First-principles data

formula	system	functional	remark	result
nitrogen-on-oxygen substitutional defect in InGaZnO4 (amorphous)	original O-site coordination: Ga, Zn and In at 1.89, 1.95 and 2.12 Å, respectively	HSE06	a learned potential made the glass; not checked against measurements, and a related check on crystals missed; a single hole may be bound too weakly; one site in one model; includes a lasting rearrangement of the glass	effective correlation energy U 0.03 eV
self-trapped-hole peroxide state (q = +2) in a-In-Ga-Zn-O with In:Ga:Zn = 3:1:2	on atoms up to a few Å from a valence-band-edge O atom initially bound to Zn at 1.96 Å and to In at 2.05 and 2.07 Å	r2SCAN	a learned potential made the glass; not checked against measurements, and a related check on crystals missed; a single hole may be bound too weakly; one site in one model; the holes would rather be in the valence band	effective correlation energy U -0.09 eV
N-doped amorphous In-Ga-O (one N_O, In:Ga = 1:5)	on a threefold-coordinated O site with Ga (1.85, 1.86 Å) and In (2.18 Å) neighbors in the pristine host	r2SCAN	a learned potential made the glass; not checked against measurements, and a related check on crystals missed; a single hole may be bound too weakly; one site in one model	effective correlation energy U 0.22 eV
(O2)_i in amorphous In–Ga–Zn–O (In:Ga:Zn = 2:3:1)	at the edge of a void, settling at charge 0 as a triplet O2 molecule attached by a 2.53 Å O–In bond, the remaining O having zero metal coordination	r2SCAN	a learned potential made the glass; not checked against measurements, and a related check on crystals missed; one site in one model	effective correlation energy U 0.17 eV
interstitial O in amorphous Ga-Zn oxide (Ga:Zn = 1:5)	at a site where it rests at charge 0 as a peroxide ion, with O bonded to Zn at 2.03 Å, Zn at 2.04 Å, Zn at 2.06 Å, and O bonded to Zn at 1.93 Å, Zn at 2.10 Å	DD-PBE0	a learned potential made the glass; not checked against measurements, and a related check on crystals missed; a single hole may be bound too weakly; one site in one model	effective correlation energy U -0.56 eV
near-interface O interstitial in the o-HfO2(100)/a-SiO2 stack	amorphous SiO2 layer, 6.2 Å away from interface 2, bonded to 2 silicon atom(s) when the charge is 0 and 2 when it is -2	r2SCAN	one site in one model; the defect moves or rebonds away from this site; its depth differs with its charge; the same calculation in HSE06 missed its lab check	effective correlation energy U (charge -1) -0.44 eV
nitrogen-on-oxygen substitutional defect in Ga2O3 (amorphous)	site: O, original coordination: 4 Ga (1.86, 1.94, 2.05, 2.08 Å)	HSE06	a learned potential made the glass; not checked against measurements, and a related check on crystals missed; a single hole may be bound too weakly; one site in one model	effective correlation energy U -0.55 eV
Zn_Al near the a-Al2O3/a-InGaZn4O7 interface	5.2 Å from interface 1 in a-Al2O3, coordinated by 4 O	HSE06	one site in one model; this method missed its lab check	effective correlation energy U (charge 0) -0.18 eV
N-doped amorphous In-Zn-O (one N_O, In:Zn = 5:1)	per-site values, averaged	HSE06	a learned potential made the glass; not checked against measurements, and a related check on crystals missed; a single hole may be bound too weakly	effective correlation energy U -0.05 eV
interstitial H near the Al2O3/GaN(0001) interface	0.8 Å from interface 2 toward the GaN bulk, N-polar GaN(000-1) in contact with Al2O3, +1 charge state bonded to 1 N, -1 charge state bonded to 3 Al	HSE06	one site in one model; the H stays a proton, with its electrons on the stack's own atoms; its depth differs with its charge; this method missed its lab check	effective correlation energy U (charge 0) -3.23 eV
H_i near the a-HfO2/a-In3GaZn2O8 interface	0.6 Å deep in the amorphous HfO2 measured from interface #1, number of bonds: 1 to O for charge +1 e, 2 to Hf and 1 to Zn for charge -1 e	r2SCAN	one site in one model; the same calculation in HSE06 missed its lab check	effective correlation energy U (charge 0) -3.26 eV
an O vacancy near the interface of Si4O5N2 on Si(001)	2.7 Å into the amorphous Si4O5N2 from interface 2, at a site bonded to 2 Si	r2SCAN	one site in one model; a lower state of another sort isn't counted; the same calculation in HSE06 missed its lab check	effective correlation energy U (charge +1) -0.05 eV
single O2 molecule in an interstitial position in amorphous 2:1 In-Zn oxide	void-adjacent site where it sits as triplet O2 in charge state 0, neither O bonded to a metal	DD-PBE0	a learned potential made the glass; not checked against measurements, and a related check on crystals missed; one site in one model	effective correlation energy U 0.23 eV
self-trapped holes (a peroxide at charge +2) in amorphous In-Ga-Zn oxide (In:Ga:Zn = 5:1:3)	on atoms within a few Å of an O site at the top of the valence band, originally bonded to Zn at 2.00 Å, In at 2.09 Å, In at 2.14 Å	HISS	a learned potential made the glass; not checked against measurements, and a related check on crystals missed; a single hole may be bound too weakly; one site in one model	effective correlation energy U -0.68 eV
interstitial H near the Al2O3/Al0.25Ga0.75N(0001) interface	4.6 Å into the Al0.25Ga0.75N from interface 1, the Ga face, (0001), of Al0.25Ga0.75N against Al2O3, bonded to 1 N at charge +1, bonded to 1 Al + 2 Ga at charge -1	r2SCAN	one site in one model; the H stays a proton, with its electrons on the stack's own atoms; its depth differs with its charge; the same calculation in HSE06 missed its lab check	effective correlation energy U (charge 0) -1.56 eV
oxygen interstitial (O_i) in amorphous In-Ga oxide with In:Ga = 2:1	site hosting a peroxo group at defect charge 0, one O bound to two In (2.12, 2.19 Å) and the other to three In (2.22, 2.25, 2.35 Å)	r2SCAN	a learned potential made the glass; not checked against measurements, and a related check on crystals missed; a single hole may be bound too weakly; one site in one model	effective correlation energy U -0.85 eV
silicon dangling bond with three oxygen back bonds near the interface between SiO2 and the polar surfaces of 4H-SiC	4.6 Å into a-SiO2 from interface 1, SiO2/4H-SiC(0001) (Si face)	HISS	one site in one model; the same calculation in HSE06 missed its lab check	effective correlation energy U (charge 0) 1.22 eV
Si vacancy close to the SiO2/strained Si0.75Ge0.25(001) interface (in-plane lattice constant of Si)	d_int = 0.6 Å in Si0.75Ge0.25 (interface #2), 1NN shell: 2 O, 2 Si	TASK	one site in one model; includes a wider rearrangement of the stack; not converged with the cell's size; the same calculation in HSE06 missed its lab check	effective correlation energy U (charge 0) 1.57 eV; effective correlation energy U (charge -1) -0.68 eV
interstitial O in amorphous Ga-Zn oxide (Ga:Zn = 1:2)	at a site where it rests at charge 0 as a peroxide ion, with O bonded to Ga at 1.89 Å, Zn at 1.98 Å, and O bonded to Zn at 1.96 Å, Zn at 1.98 Å	HSE06	a learned potential made the glass; not checked against measurements, and a related check on crystals missed; a single hole may be bound too weakly; one site in one model	effective correlation energy U -0.30 eV
N-doped amorphous In-Ga-O (one N_O, In:Ga = 1:1)	on a threefold-coordinated O site with Ga (1.88, 1.93 Å) and In (2.17 Å) neighbors in the pristine host	HSE06 (relaxed in HSE06)	a learned potential made the glass; not checked against measurements, and a related check on crystals missed; one site in one model	effective correlation energy U -0.47 eV
(O2)_i in amorphous In–Ga–Zn–O (In:Ga:Zn = 3:1:1)	mean of void-adjacent sites	DD-PBE0	a learned potential made the glass; not checked against measurements, and a related check on crystals missed	effective correlation energy U 0.25 eV
(O2)_i in amorphous In–Ga–Zn–O (In:Ga:Zn = 4:1:1)	void-adjacent site where it sits as triplet O2 in charge state 0, neither O bonded to a metal	HSE06 (relaxed in HSE06)	a learned potential made the glass; not checked against measurements, and a related check on crystals missed; one site in one model	effective correlation energy U -0.25 eV
oxygen vacancy (V_O) in the vicinity of the GeO2/Ge(001) interface	0.1 Å from interface 2 in a-GeO2, coordinated by 2 Ge	HSE06	one site in one model; this method missed its lab check	effective correlation energy U (charge -1) -1.27 eV
nitrogen-on-oxygen substitutional defect in amorphous indium-gallium-zinc oxide (In:Ga:Zn molar ratio of 5:1:6)	on a threefold-coordinated O site with Zn (1.90, 1.93 Å) and In (2.09 Å) neighbors in the pristine host	r2SCAN	a learned potential made the glass; not checked against measurements, and a related check on crystals missed; a single hole may be bound too weakly; one site in one model	effective correlation energy U 0.45 eV